Relaxed structures from a DFT study of these cases:
- an O vacancy with added 2 F near the interface of amorphous HfO2 on amorphous SiO2
- an O vacancy near the interface of amorphous HfO2 on amorphous SiO2

They can include metastable forms and reference structures, such as a clean host or a free molecule. Learned potentials proposed many of the starting structures, and made any amorphous part.

A periodic cell (F2Hf40O149Si35), relaxed in r2SCAN:
226
Lattice="11 0 0 0 11 0 0 0 24.3671" pbc="T T T"
O 7.05 3.679 0.072
Si 8.013 2.366 0.186
Hf 8.063 7.344 0.195
Hf 3.369 10.773 0.203
O 1.245 3.264 0.553
O 0.902 8.731 0.678
O 7.054 1.246 0.919
Hf 4.378 7.604 0.878
O 9.328 2.787 1.081
Hf 10.614 4.583 1.151
O 6.288 8.02 1.245
O 1.707 0.29 1.271
O 9.064 8.7 1.439
O 8.732 5.799 1.496
Hf 7.286 10.088 1.493
Hf 10.875 10.467 1.452
O 4.045 0.914 1.845
O 3.534 9.309 1.828
O 9.023 0.135 2.027
Hf 2.296 2.129 2.061
O 0.66 5.874 2.256
O 3.474 6.712 2.432
O 4.175 3.389 2.515
Hf 5.68 1.965 2.717
O 0.164 1.372 2.872
O 5.89 10.822 2.939
O 7.402 3.023 2.977
O 0.217 9.19 3.05
Hf 9.249 1.885 3.127
Hf 1.635 7.645 3.138
O 9.84 4.112 3.232
Hf 7.931 4.981 3.237
O 7.561 9.141 3.333
O 1.522 3.466 3.38
Hf 9.369 8.329 3.447
Hf 3.769 10.464 3.47
O 6.006 5.505 3.641
Hf 4.022 5.108 3.666
O 2.573 1.023 3.898
Hf 0.408 5.017 4.307
O 8.186 0.609 4.408
O 8.403 6.679 4.353
O 10.951 7.13 4.396
O 2.802 8.746 4.35
O 2.215 6.007 4.54
O 5.346 1.716 4.642
Hf 6.724 10.079 4.892
Hf 1.154 2.001 4.98
O 10.011 2.315 5.184
O 4.744 10.121 5.158
O 3.858 3.891 5.299
O 9.31 9.125 5.386
O 7.674 4.417 5.453
O 6.215 8.132 5.463
O 0.298 0.175 5.608
O 4.491 6.25 5.568
Hf 6.553 6.186 5.732
O 1.268 3.916 5.785
O 10.189 5.297 6.006
Hf 4.146 8.307 6.047
Hf 9.227 0.389 6.113
Hf 9.813 7.267 6.209
Hf 4.424 2.237 6.345
O 2.419 1.703 6.588
Hf 9.122 3.611 6.598
Hf 2.741 5.149 6.596
O 7.386 10.602 6.768
O 2.821 9.56 6.991
O 8.061 6.775 7.082
Hf 0.909 10.037 7.078
O 8.331 1.858 7.165
O 0.403 8.053 7.182
O 4.886 0.525 7.42
O 3.167 6.989 7.489
O 5.868 2.869 7.659
O 5.043 8.787 7.833
O 3.385 3.742 7.947
O 10.068 10.654 7.899
O 0.035 3.068 7.955
O 1.204 5.55 8.012
O 5.819 5.77 8.052
Hf 6.726 0.942 8.24
O 1.772 0.075 8.521
O 8.803 4.258 8.495
Hf 1.802 2.138 8.6
Hf 3.775 10.406 8.729
Hf 1.618 7.425 8.809
Hf 7.752 6.034 8.971
Hf 10.828 4.638 9.208
Hf 5.058 3.989 9.263
O 9.761 6.495 9.286
Hf 4.855 7.426 9.257
O 3.547 1.49 9.459
O 3.121 8.555 9.574
O 6.033 10.487 9.583
O 8.436 1.111 9.689
O 0.36 8.989 9.674
O 6.887 7.622 9.784
Hf 10.106 10.854 9.867
O 3.797 5.81 9.952
O 0.468 1.351 10.055
O 5.992 2.207 10.123
O 6.844 4.628 10.193
O 1.417 3.654 10.28
O 1.05 6.327 10.522
Hf 7.935 2.911 10.597
O 8.987 9.295 10.68
O 9.856 3.631 10.874
Hf 10.335 7.698 10.905
Hf 6.966 9.394 10.961
O 3.984 3.643 11.095
O 5.045 8.353 11.249
O 3.779 10.621 11.274
Hf 4.263 1.652 11.37
Hf 2.591 5.092 11.414
Hf 0.273 2.491 11.69
F 10.096 0.777 11.915
O 8.947 6.616 11.953
Si 4.109 9.323 12.168
O 7.244 10.906 12.173
O 2.304 1.767 12.311
O 7.772 2.476 12.466
O 0.269 8.037 12.586
O 0.912 4.108 12.942
O 5.381 1.569 12.991
O 7.205 8.195 12.993
O 2.882 8.67 13.009
Si 6.954 1.204 13.075
O 3.37 5.88 13.065
Si 8.343 7.056 13.361
O 5.143 9.733 13.393
Si 1.963 1.329 13.821
F 0.379 1.75 13.855
Si 0.001 7.612 14.105
Si 6.095 8.666 14.138
O 1.889 10.784 14.071
O 7.674 5.857 14.213
O 9.563 4.071 14.276
Si 0.152 4.511 14.35
Si 4.252 6.034 14.398
O 5.288 7.303 14.412
O 9.406 7.798 14.355
Si 2.289 9.264 14.403
O 0.364 6.091 14.468
O 7.457 0.917 14.589
O 5.016 4.613 14.636
O 2.799 2.147 14.878
O 0.98 8.539 14.992
Si 8.363 4.738 15.168
O 6.967 9.387 15.302
O 3.389 9.285 15.584
O 0.669 3.845 15.732
O 7.177 3.808 15.794
O 3.416 6.29 15.784
Si 7.618 10.839 15.757
Si 5.562 3.92 16
O 4.906 2.46 16.31
O 9.162 10.861 16.294
Si 3.364 2 16.4
O 9.154 5.411 16.411
O 0.241 1.442 16.81
O 3.044 0.51 16.897
O 6.78 0.3 17.053
Si 0.831 2.957 17.07
Si 3.333 9.94 17.062
Si 4.17 6.22 17.225
O 2.434 2.933 17.337
O 5.034 4.834 17.251
O 5.284 7.377 17.439
Si 9.967 0.654 17.468
O 4.729 9.868 17.785
Si 8.926 5.731 17.974
O 2.333 9.087 17.995
O 7.616 6.599 18.137
O 9.104 1.819 18.232
Si 6.146 10.406 18.218
O 0.098 3.503 18.41
O 3.077 6.499 18.386
O 10.191 6.549 18.538
O 7.001 9.069 18.546
Si 6.433 7.55 18.568
O 10.397 10.618 18.638
O 8.663 4.363 18.788
Si 9.644 3.12 19.051
Si 2.586 7.898 19.082
O 5.97 0.307 19.523
O 1.204 7.626 19.805
Si 10.662 7.237 19.917
O 5.91 7.126 20.044
Si 9.893 10.214 20.134
O 3.654 8.399 20.209
O 9.844 8.604 20.234
O 8.419 10.795 20.423
Si 7.022 0.544 20.706
O 9.679 2.881 20.665
O 7.208 2.131 20.825
O 10.48 6.174 21.129
Si 4.742 7.563 21.084
O 10.893 10.872 21.226
Si 8.379 2.881 21.645
O 3.956 6.281 21.679
O 7.843 4.354 22.026
O 6.36 10.978 22.051
O 5.452 8.493 22.23
O 0.997 1.856 22.607
Si 0.428 0.32 22.679
O 2.61 4.111 22.746
O 5.226 4.232 22.652
Si 10.664 6.57 22.694
O 1.026 7.506 22.7
Si 3.893 5.143 22.852
O 8.582 2.059 23.044
Si 6.185 9.717 23.014
O 1.728 10.271 22.994
Si 6.705 4.639 23.162
O 9.426 7.443 23.176
Si 2 2.799 23.492
O 6.774 6.167 23.599
Si 1.616 8.674 23.613
O 10.77 5.3 23.7
O 3.226 8.614 23.826
O 7.55 9.331 23.792
O 10.461 0.028 23.911
O 3.149 1.8 24.055
O 3.939 5.922 24.256
O 5.314 10.244 24.293

A periodic cell (F2Hf40O149Si35), relaxed in r2SCAN:
226
Lattice="11 0 0 0 11 0 0 0 24.3671" pbc="T T T"
O 7.017 3.71 0.087
Si 7.971 2.388 0.195
Hf 8.053 7.36 0.168
Hf 3.32 10.775 0.195
O 1.228 3.257 0.546
O 0.789 8.75 0.544
O 6.999 1.266 0.921
Hf 4.352 7.626 0.897
O 9.3 2.815 1.068
Hf 10.618 4.612 1.142
O 1.653 0.275 1.227
O 6.27 8.017 1.259
O 9.04 8.728 1.409
Hf 10.822 10.427 1.366
O 8.749 5.822 1.465
Hf 7.26 10.086 1.488
O 3.989 0.9 1.845
O 3.413 9.271 1.876
O 9.005 0.162 1.965
Hf 2.23 2.1 2.057
O 0.688 5.869 2.26
O 4.177 3.386 2.521
O 3.479 6.72 2.467
Hf 5.655 1.96 2.695
O 0.174 1.4 2.834
O 5.824 10.797 2.918
O 7.383 3.019 2.952
O 0.226 9.16 2.981
Hf 9.261 1.892 3.09
O 9.84 4.131 3.213
Hf 7.92 4.966 3.18
Hf 1.659 7.65 3.19
O 7.574 9.19 3.328
O 1.529 3.454 3.4
Hf 9.367 8.316 3.418
Hf 3.721 10.456 3.489
O 6.007 5.539 3.577
Hf 4.043 5.098 3.672
O 2.547 1.009 3.895
Hf 0.427 5.008 4.308
O 8.362 6.69 4.305
O 8.191 0.621 4.363
O 10.949 7.117 4.38
O 2.741 8.771 4.472
O 5.396 1.684 4.64
O 2.24 5.988 4.572
Hf 6.661 10.161 4.851
Hf 1.156 1.996 4.992
O 10.036 2.317 5.134
O 4.668 10.19 5.215
O 3.921 3.885 5.313
O 9.341 9.097 5.32
O 7.651 4.435 5.378
O 6.171 8.216 5.409
O 0.303 0.159 5.581
O 4.553 6.28 5.586
Hf 6.61 6.279 5.627
O 1.304 3.9 5.811
O 10.196 5.301 5.963
Hf 9.229 0.348 6.069
Hf 4.146 8.355 6.121
Hf 9.835 7.287 6.215
Hf 4.493 2.214 6.358
Hf 9.09 3.621 6.503
O 2.472 1.665 6.583
Hf 2.788 5.139 6.596
O 7.329 10.666 6.696
O 8.047 6.804 7.063
O 0.472 7.994 7.135
Hf 0.867 10.023 7.071
O 8.437 1.834 7.177
O 2.816 9.694 7.302
O 3.14 7.02 7.41
O 4.933 0.571 7.541
O 5.976 2.885 7.624
O 9.856 10.275 7.724
O 3.47 3.671 7.946
O 5.114 8.702 7.878
O 0.025 3.019 7.971
O 1.285 5.498 8.034
O 5.848 5.758 8.196
Hf 6.83 0.984 8.261
O 8.889 4.389 8.302
O 0.944 0.406 8.475
Hf 1.819 2.213 8.49
Hf 1.693 7.406 8.801
Hf 4.041 10.319 8.907
Hf 7.814 6.005 8.987
Hf 10.803 4.629 9.172
Hf 5.193 3.984 9.257
O 9.803 6.522 9.293
Hf 4.968 7.376 9.37
O 3.302 1.217 9.489
O 3.221 8.472 9.648
O 0.44 8.93 9.606
O 6.118 10.404 9.556
O 8.475 1.044 9.711
Hf 10.204 10.779 9.666
O 7.005 7.624 9.855
O 3.825 5.796 9.954
O 5.96 2.11 10.095
O 7.017 4.474 10.173
O 1.361 3.561 10.257
O 1.093 6.285 10.515
O 9.111 9.351 10.749
O 0.288 0.913 10.83
O 9.778 3.706 10.769
Hf 7.925 2.703 10.914
Hf 10.413 7.691 10.913
O 4 3.602 10.973
Hf 7.094 9.438 11.011
O 3.886 10.539 11.235
Hf 4.177 1.627 11.337
O 5.179 8.329 11.309
Hf 2.597 5.04 11.373
Hf 0.167 2.588 11.769
O 8.997 6.662 11.97
O 7.103 0.108 12.11
Si 4.201 9.284 12.196
F 9.362 1.812 12.298
O 2.341 1.905 12.315
O 0.374 7.95 12.591
O 7.1 2.701 12.674
O 0.911 4.147 13.018
O 3.404 5.843 13
O 7.295 8.279 13.038
O 2.965 8.633 13.019
O 4.994 1.365 13.12
Si 6.605 1.235 13.183
Si 8.414 7.105 13.382
O 5.199 9.719 13.435
Si 2.03 1.375 13.793
F 0.414 1.663 13.83
O 2.094 10.82 13.999
Si 0.08 7.625 14.128
O 7.705 5.925 14.23
Si 6.132 8.642 14.179
O 9.566 4.124 14.285
Si 4.263 6.016 14.348
Si 0.159 4.548 14.421
O 5.328 7.265 14.362
O 9.487 7.842 14.362
Si 2.379 9.291 14.389
O 7.22 0.878 14.633
O 5.007 4.595 14.613
O 0.411 6.122 14.59
O 2.739 2.226 14.918
O 1.032 8.626 14.964
Si 8.353 4.771 15.173
O 6.956 9.343 15.389
O 3.447 9.272 15.602
O 3.412 6.309 15.719
O 0.629 3.843 15.797
O 7.164 3.845 15.798
Si 7.535 10.838 15.803
Si 5.545 3.933 15.993
O 4.893 2.475 16.319
O 9.099 10.945 16.255
Si 3.346 2.02 16.41
O 9.14 5.421 16.428
O 3.044 0.512 16.859
O 0.218 1.435 16.857
O 6.741 0.283 17.13
Si 0.818 2.945 17.12
Si 3.322 9.948 17.067
O 4.996 4.86 17.225
Si 4.134 6.245 17.178
O 2.42 2.918 17.39
O 5.247 7.4 17.417
Si 9.907 0.676 17.467
O 4.673 9.875 17.872
Si 8.888 5.742 17.983
O 2.28 9.108 17.969
O 7.556 6.581 18.129
O 9.067 1.843 18.25
O 3.024 6.523 18.323
Si 6.1 10.392 18.291
O 0.087 3.496 18.461
O 10.134 6.591 18.533
Si 6.381 7.536 18.569
O 6.956 9.052 18.599
O 10.275 10.59 18.613
O 8.649 4.381 18.814
Si 2.537 7.911 19.046
Si 9.622 3.133 19.078
O 5.921 0.29 19.595
O 1.16 7.637 19.773
Si 10.621 7.254 19.915
O 5.843 7.093 20.033
Si 9.836 10.222 20.136
O 3.602 8.393 20.185
O 9.809 8.614 20.27
O 8.371 10.797 20.489
O 9.645 2.885 20.689
Si 6.979 0.558 20.763
O 7.167 2.147 20.837
O 10.45 6.17 21.11
Si 4.689 7.57 21.071
O 10.883 10.911 21.165
Si 8.34 2.893 21.658
O 3.906 6.304 21.698
O 7.816 4.37 22.037
O 6.309 0.027 22.123
O 5.409 8.526 22.192
Si 0.42 0.345 22.622
O 0.988 1.882 22.571
O 1.034 7.503 22.621
O 5.198 4.258 22.659
Si 10.668 6.573 22.669
O 2.592 4.128 22.761
Si 3.865 5.167 22.869
O 1.72 10.29 22.925
Si 6.135 9.72 23.024
O 8.526 2.067 23.055
Si 6.676 4.663 23.167
O 9.431 7.442 23.168
Si 1.984 2.803 23.482
Si 1.587 8.691 23.536
O 6.748 6.195 23.586
O 10.794 5.315 23.687
O 10.44 0.057 23.843
O 3.186 8.632 23.834
O 7.512 9.326 23.777
O 3.127 1.786 24.028
O 3.919 5.946 24.276
O 5.27 10.19 24.335

A periodic cell (F2Hf40O149Si35), relaxed in r2SCAN:
226
Lattice="11 0 0 0 11 0 0 0 24.3671" pbc="T T T"
O 7.008 3.701 0.102
Si 7.967 2.383 0.208
Hf 8.042 7.366 0.155
Hf 3.313 10.779 0.214
O 1.204 3.268 0.568
O 0.78 8.747 0.565
O 6.994 1.267 0.94
Hf 4.332 7.623 0.895
O 9.294 2.813 1.082
Hf 10.601 4.625 1.159
O 6.249 8.029 1.234
O 1.644 0.271 1.27
O 9.031 8.72 1.413
Hf 10.815 10.416 1.396
O 8.728 5.831 1.48
Hf 7.253 10.088 1.486
O 3.981 0.906 1.864
O 3.439 9.288 1.878
O 8.995 0.158 1.98
Hf 2.22 2.105 2.075
O 0.658 5.877 2.295
O 4.162 3.391 2.515
O 3.452 6.717 2.466
Hf 5.652 1.965 2.684
O 0.161 1.387 2.894
O 5.829 10.797 2.924
O 7.376 3.02 2.974
O 0.205 9.135 3.009
Hf 9.244 1.89 3.11
O 9.822 4.134 3.234
Hf 7.906 4.977 3.199
Hf 1.642 7.638 3.226
O 7.552 9.155 3.319
O 1.509 3.459 3.414
Hf 9.339 8.285 3.427
Hf 3.728 10.465 3.5
O 5.987 5.518 3.618
Hf 4.022 5.1 3.664
O 2.551 1.021 3.929
Hf 0.4 4.99 4.346
O 8.354 6.667 4.321
O 8.195 0.601 4.372
O 10.933 7.105 4.428
O 2.764 8.768 4.471
O 5.38 1.687 4.621
O 2.209 5.987 4.587
Hf 6.675 10.124 4.856
Hf 1.141 1.987 5.019
O 10.023 2.333 5.165
O 4.685 10.198 5.227
O 3.904 3.886 5.309
O 9.303 9.09 5.33
O 7.65 4.428 5.422
O 6.158 8.188 5.443
O 4.495 6.3 5.566
O 0.312 0.168 5.695
Hf 6.562 6.236 5.693
O 1.309 3.888 5.826
Hf 9.226 0.322 6.083
O 10.196 5.297 6.055
Hf 4.143 8.386 6.138
Hf 9.869 7.313 6.247
Hf 4.477 2.202 6.325
Hf 9.077 3.615 6.546
O 2.448 1.635 6.635
Hf 2.804 5.164 6.584
O 7.329 10.632 6.699
O 8.068 6.803 7.05
O 8.396 1.828 7.134
O 0.51 8.069 7.134
Hf 0.872 10.11 7.254
O 2.814 9.718 7.355
O 4.914 0.576 7.541
O 5.946 2.905 7.537
O 3.23 7.02 7.488
O 9.853 10.331 7.786
O 3.453 3.697 7.939
O 5.122 8.768 7.894
O 0.061 3.032 8
O 1.301 5.539 7.997
O 5.865 5.76 8.047
Hf 6.803 0.99 8.228
Hf 1.889 2.242 8.533
O 8.808 4.225 8.47
O 0.956 0.455 8.753
Hf 1.706 7.435 8.794
Hf 7.812 6.038 8.94
Hf 4.075 10.359 8.958
Hf 5.163 3.966 9.231
Hf 10.863 4.65 9.16
O 9.822 6.515 9.193
Hf 4.92 7.359 9.301
O 8.509 1.126 9.606
O 3.415 1.332 9.557
O 0.462 8.94 9.614
O 6.15 10.453 9.595
O 3.213 8.49 9.661
O 6.955 7.6 9.787
Hf 10.132 10.793 9.768
O 3.835 5.76 9.934
O 6.09 2.218 9.958
O 6.899 4.646 10.194
O 1.393 3.553 10.278
Hf 8.051 2.928 10.495
O 1.103 6.263 10.478
O 9.084 9.229 10.628
O 9.887 3.811 10.82
Hf 10.436 7.647 10.886
O 4.037 3.598 11.03
Hf 7.074 9.334 10.996
O 10.818 0.926 11.202
O 3.954 10.569 11.186
O 5.125 8.289 11.264
Hf 2.646 5.051 11.405
Hf 4.196 1.636 11.527
Hf 0.222 2.688 11.854
O 9.003 6.589 11.88
Si 4.201 9.299 12.163
O 7.516 10.847 12.152
O 2.231 1.971 12.268
O 8.276 2.35 12.352
O 0.367 7.869 12.588
O 5.785 1.78 12.677
O 7.277 8.153 12.949
Si 7.261 1.214 12.955
O 3.434 5.948 12.989
O 2.912 8.805 12.99
O 0.963 4.263 13.059
Si 8.407 7.006 13.3
O 5.304 9.736 13.303
F 3.703 0.719 13.519
Si 2.084 1.285 13.767
F 0.378 1.853 13.792
O 1.518 10.803 14.015
O 7.705 5.817 14.135
Si 0.048 7.574 14.134
Si 6.199 8.67 14.107
O 9.606 4.079 14.314
O 9.443 7.774 14.292
Si 2.205 9.39 14.346
Si 4.286 6.088 14.352
O 5.341 7.344 14.395
O 7.553 0.945 14.528
Si 0.188 4.541 14.488
O 5.019 4.649 14.566
O 0.369 6.112 14.685
O 2.525 2.204 15.008
O 1.006 8.534 14.988
Si 8.357 4.726 15.15
O 7.075 9.405 15.249
O 3.343 9.485 15.488
O 7.155 3.787 15.725
O 3.448 6.346 15.734
Si 7.69 10.873 15.709
O 0.608 3.892 15.897
Si 5.539 3.92 15.924
O 4.847 2.475 16.194
O 9.217 10.895 16.277
Si 3.302 2.05 16.418
O 9.059 5.441 16.415
O 0.288 1.444 16.912
O 6.817 0.315 16.989
O 3.066 0.577 17.004
Si 3.338 10.001 17.017
Si 0.856 2.962 17.184
O 5.022 4.827 17.185
Si 4.186 6.23 17.184
O 2.46 2.99 17.438
O 5.327 7.353 17.422
Si 9.992 0.651 17.493
O 4.776 9.84 17.649
O 2.365 9.102 17.939
Si 8.907 5.71 17.993
Si 6.165 10.406 18.137
O 9.112 1.794 18.272
O 3.091 6.517 18.343
O 7.621 6.58 18.261
O 0.12 3.471 18.54
O 10.194 6.519 18.52
O 7.018 9.075 18.503
Si 6.436 7.562 18.582
O 10.362 10.567 18.641
O 8.666 4.328 18.786
Si 2.582 7.914 19.03
Si 9.641 3.094 19.101
O 5.963 0.293 19.452
O 1.19 7.64 19.735
Si 10.659 7.223 19.891
O 5.88 7.182 20.057
Si 9.856 10.186 20.137
O 3.615 8.412 20.194
O 9.83 8.575 20.247
O 8.379 10.758 20.443
Si 6.975 0.511 20.674
O 9.628 2.857 20.714
O 7.156 2.098 20.823
O 10.491 6.157 21.108
Si 4.691 7.577 21.083
O 10.859 10.878 21.209
Si 8.309 2.852 21.661
O 3.915 6.283 21.67
O 7.781 4.329 22.033
O 6.269 10.948 22.004
O 5.375 8.48 22.267
O 0.965 1.884 22.594
O 1.023 7.525 22.627
Si 0.401 0.346 22.65
O 5.177 4.242 22.681
Si 10.665 6.581 22.666
O 2.57 4.128 22.769
Si 3.849 5.163 22.859
Si 6.119 9.719 23.011
O 1.71 10.304 22.957
O 8.497 2.04 23.067
O 9.411 7.44 23.144
Si 6.661 4.643 23.175
Si 1.959 2.811 23.502
O 6.751 6.174 23.591
Si 1.574 8.702 23.554
O 10.788 5.34 23.71
O 7.5 9.344 23.773
O 10.432 0.061 23.881
O 3.172 8.643 23.852
O 3.097 1.8 24.07
O 3.896 5.956 24.259
O 5.267 10.255 24.303

A periodic cell (F2Hf40O149Si35), relaxed in r2SCAN:
226
Lattice="11 0 0 0 11 0 0 0 24.3671" pbc="T T T"
O 7.027 3.702 0.085
Si 7.988 2.384 0.188
Hf 8.06 7.351 0.181
Hf 3.329 10.774 0.184
O 1.246 3.253 0.548
O 0.807 8.749 0.548
O 7.014 1.26 0.91
Hf 4.361 7.626 0.889
O 9.313 2.805 1.069
Hf 10.624 4.6 1.137
O 1.661 0.28 1.214
O 6.278 8.013 1.263
O 9.055 8.721 1.412
Hf 10.833 10.425 1.364
O 8.757 5.815 1.481
Hf 7.27 10.079 1.485
O 3.998 0.895 1.84
O 3.419 9.268 1.868
O 9.012 0.153 1.966
Hf 2.239 2.093 2.061
O 0.697 5.855 2.253
O 4.187 3.384 2.513
O 3.493 6.712 2.46
Hf 5.666 1.956 2.675
O 0.179 1.375 2.844
O 5.838 10.788 2.909
O 7.393 3.013 2.956
O 0.238 9.157 2.981
Hf 9.265 1.88 3.095
O 9.851 4.113 3.215
Hf 7.935 4.959 3.204
Hf 1.668 7.642 3.177
O 7.583 9.17 3.325
O 1.533 3.436 3.404
Hf 9.381 8.311 3.418
Hf 3.739 10.448 3.482
O 6.022 5.526 3.605
Hf 4.055 5.093 3.672
O 2.555 0.993 3.897
Hf 0.436 4.994 4.296
O 8.38 6.686 4.324
O 8.198 0.608 4.363
O 10.963 7.109 4.37
O 2.766 8.747 4.454
O 5.386 1.671 4.613
O 2.246 5.974 4.565
Hf 6.676 10.136 4.845
Hf 1.161 1.97 4.998
O 10.045 2.29 5.142
O 4.685 10.166 5.207
O 3.898 3.872 5.299
O 9.354 9.095 5.324
O 7.685 4.426 5.398
O 6.181 8.191 5.42
O 0.327 0.136 5.637
O 4.557 6.258 5.599
Hf 6.617 6.258 5.658
O 1.29 3.879 5.812
O 10.213 5.293 5.957
Hf 9.247 0.328 6.067
Hf 4.142 8.331 6.104
Hf 9.851 7.275 6.205
Hf 4.485 2.2 6.326
Hf 9.129 3.614 6.527
O 2.465 1.656 6.597
Hf 2.762 5.124 6.593
O 7.347 10.641 6.686
O 8.078 6.793 7.083
O 8.454 1.82 7.179
O 0.467 7.983 7.157
Hf 0.865 10.018 7.154
O 2.829 9.704 7.27
O 3.096 7.014 7.387
O 4.948 0.563 7.514
O 5.982 2.897 7.539
O 9.861 10.313 7.764
O 3.476 3.666 7.928
O 5.099 8.669 7.881
O 0.025 2.991 7.999
O 1.272 5.446 8.062
Hf 6.846 0.984 8.219
O 5.864 5.771 8.166
O 8.901 4.362 8.335
Hf 1.82 2.229 8.509
O 0.992 0.397 8.582
Hf 1.682 7.342 8.822
Hf 4.051 10.285 8.858
Hf 7.839 5.998 9.001
Hf 5.216 4.014 9.169
Hf 10.802 4.566 9.274
O 9.81 6.476 9.345
Hf 4.935 7.351 9.391
O 3.372 1.235 9.476
O 6.129 10.388 9.513
O 3.206 8.468 9.634
O 0.426 8.901 9.604
Hf 10.203 10.779 9.727
O 8.465 1.047 9.75
O 6.012 2.111 9.948
O 3.781 5.789 9.924
O 6.986 7.611 9.867
O 7.022 4.473 10.171
O 1.386 3.488 10.281
O 1.089 6.23 10.544
O 9.088 9.355 10.782
Hf 7.929 2.688 10.933
O 4.088 3.596 10.895
O 9.793 3.631 10.853
Hf 10.412 7.679 10.931
O 0.231 0.827 10.986
Hf 7.067 9.403 10.972
Hf 4.355 1.637 11.152
O 3.912 10.555 11.233
O 5.161 8.327 11.321
Hf 2.572 4.948 11.402
Hf 0.193 2.465 11.999
O 8.976 6.689 11.985
O 6.753 0.092 12.08
Si 4.18 9.29 12.2
O 2.528 2.007 12.288
F 9.172 1.832 12.377
O 6.705 2.597 12.55
O 0.392 7.953 12.575
O 0.962 4.273 12.961
O 3.459 5.786 12.985
O 2.934 8.657 13.02
O 7.29 8.321 13.052
Si 6.386 1.169 13.23
O 4.687 1.274 13.312
Si 8.424 7.156 13.402
O 5.141 9.697 13.491
Si 3.022 1.39 13.688
F 0.285 1.826 13.829
O 2.37 10.965 13.985
Si 0.112 7.7 14.127
Si 6.116 8.633 14.197
O 9.614 4.228 14.264
Si 4.283 5.986 14.349
O 7.723 5.987 14.272
Si 0.228 4.621 14.397
O 5.339 7.243 14.359
O 9.511 7.9 14.355
Si 2.412 9.406 14.38
O 7.082 0.87 14.634
O 0.468 6.207 14.616
O 5.045 4.579 14.656
O 2.903 2.349 14.949
O 1.003 8.813 14.893
Si 8.408 4.832 15.191
O 6.94 9.349 15.404
O 3.417 9.279 15.65
O 3.426 6.3 15.712
O 0.683 3.91 15.775
O 7.223 3.891 15.819
Si 7.488 10.851 15.819
Si 5.605 3.976 16.057
O 9.05 0.017 16.233
O 9.196 5.465 16.447
Si 3.395 2.095 16.475
O 4.961 2.528 16.453
O 3.092 0.567 16.865
O 0.203 1.481 16.852
O 6.691 0.3 17.136
Si 0.814 2.987 17.087
Si 3.303 9.993 17.098
Si 4.151 6.299 17.17
O 5.044 4.933 17.258
Si 9.886 0.731 17.446
O 2.41 2.957 17.418
O 5.264 7.459 17.387
O 4.641 9.891 17.928
Si 8.906 5.79 17.993
O 2.248 9.181 18.014
O 7.575 6.639 18.099
O 9.043 1.894 18.235
O 3.037 6.595 18.306
Si 6.072 10.42 18.318
O 0.066 3.551 18.42
O 10.149 6.638 18.545
Si 6.388 7.573 18.553
O 6.95 9.093 18.617
O 10.241 10.632 18.589
O 8.642 4.436 18.826
Si 9.616 3.179 19.059
Si 2.538 7.961 19.061
O 5.913 0.329 19.615
O 1.176 7.652 19.803
Si 10.632 7.287 19.93
O 5.839 7.105 20.006
Si 9.835 10.259 20.121
O 3.608 8.421 20.205
O 9.824 8.653 20.271
O 8.372 10.827 20.491
O 9.65 2.913 20.67
Si 6.981 0.584 20.777
O 7.169 2.172 20.855
O 10.443 6.193 21.113
Si 4.7 7.578 21.063
O 10.888 10.944 21.149
Si 8.358 2.914 21.655
O 3.924 6.305 21.687
O 7.833 4.388 22.045
O 6.322 0.035 22.135
O 5.433 8.524 22.186
Si 0.423 0.348 22.615
O 0.994 1.884 22.576
O 1.043 7.492 22.633
O 5.208 4.259 22.658
Si 10.67 6.571 22.676
O 2.603 4.128 22.757
Si 3.875 5.169 22.86
O 1.719 10.286 22.914
O 8.555 2.081 23.048
Si 6.15 9.718 23.024
Si 6.685 4.663 23.171
O 9.439 7.441 23.184
Si 2 2.801 23.479
Si 1.596 8.689 23.533
O 6.749 6.192 23.602
O 10.791 5.303 23.682
O 10.446 0.049 23.838
O 3.196 8.635 23.823
O 7.524 9.322 23.782
O 3.146 1.78 24.012
O 3.922 5.951 24.265
O 5.278 10.181 24.335
